Crystal  Symmetry  Method  Result
U2AsP  P2/m  r2SCAN  ΔE_f -1.25 eV atom⁻¹
monoclinic NaCa2Fe2O5  C2, no. 5  r2SCAN+U  net magnetization 0.00 Bohr magnetons per atom